DFT results

FeNiB in Fmmm, +3% uniaxial strain along [001], other dimensions held
functional: LDA (VWN)
net magnetic moment: 0.5 μB/atom